Simulation summary

With r2SCAN+rVV10, we obtain for an unsupported 8-cation-layer (110) slab cleaved from ferroelectric o-Hf0.5Zr0.5O2 (Pca21) (polar axis c, Hf and Zr in alternate planes, 1×2 cell, bare) (remark: not checked against measurements) a γ_surf (mean of both faces) of 1.96 J m-2, a ΔE vs. bulk monoclinic (P21/c) of 602.9 meV per cation, an energy of the parent bulk crystal relative to the bulk monoclinic (P21/c) phase of 39.3 meV per cation and an abs. face-to-face vacuum-level offset of 0.00 eV.
Calculations on Cu(100) + 3.9 N/nm² (adsorbed on the bare surface) (1.01 nm² cell) with RPBE//r2SCAN+rVV10 (remark: r2SCAN+rVV10 missed its lab check on level shifts) yield a work function of 4.49 eV and a shift in work function (ΔΦ) caused by the surface modification of 0.15 eV.
With PBE0-D3(BJ), we obtain for the gas-phase reaction SiH2(CH3)2 → SiH2CH3 + CH3 (remark: not checked against measurements) a reaction enthalpy at 298 K of 364.2 kJ/mol and an entropy change on reaction at a temperature of 298 K and a pressure of 1 bar of 166 J/(mol K).
With PBE0-D3(BJ)/SMD//B3LYP-D4, we obtain for Si–O scission in Si(OH)3-OH by H2PO4⁻(aq) (3 further explicit waters, etchant at 1 mol/L, associative path) (remark: this method missed its lab check; the change with temperature is unreliable) a log10 of the pseudo-first-order Eyring rate constant per bond in s⁻¹ at 80 °C and 1 mol/L etchant of 3.1 and a log10 of the pseudo-first-order Eyring rate constant per bond in s⁻¹ at 160 °C and 1 mol/L etchant of 3.2.
Calculations on the reaction HfH2F2(g) + e⁻ → HfH2F⁺(g) + F⁻(g) + e⁻ with CCSD(T)//ωB97X-D3(BJ) (remark: not checked against measurements) yield a thermodynamic threshold (T = 0 K) of 11.37 eV.
Calculations on the aqueous cleavage of the Ge-O bond of Ge(OH)3-OGeH3 (a cluster model of GeO2) by H2O2 (keeping its O-O bond) (3 further explicit waters, etchant at 1 mol/L, associative path) with PBE0-D3(BJ)/SMD//B3LYP-D4 (remark: this method missed its lab check; the vibrations don't confirm a saddle) yield a first transition-state free energy referenced to the reactants at infinite separation (germanium–oxygen bond formation, 25 °C) of 51.4 kJ/mol.
Calculations on OH⁻-mediated Si–N bond breaking in the Si(NH2)3-NHSiF3 cluster model of silicon nitride in water (3 further explicit waters, etchant at 1 mol/L, associative path) with B3LYP-D4/C-PCM (remark: this method missed its lab check; ωB97M-V's Si-N barriers are far below those from measured etch rates) yield a ΔG(lower → upper point) at T = 25 °C using the barrier-determining pair from ωB97M-V of 74.7 kJ/mol.
Calculations on a free-standing ZrO2 slab (parent phase: tetragonal P42/nmc, orientation: (101), cation layers: 5) (indexed on a 3.6 × 3.6 × 5.2 Å cell, with 4 × (O replaced by NH) on each face per 45 Å² cell) with one-shot HSE06 on r2SCAN+rVV10 orbitals and geometries (remark: not checked against measurements; sensitive to the arrangement of H; the k-mesh can miss a band edge) yield an energy from the valence band maximum to the vacuum level (average of both surfaces) of 5.71 eV, an average electron affinity (EA) of the top and bottom surfaces of 0.93 eV and a theoretical band gap (counting any surface states) of 4.79 eV.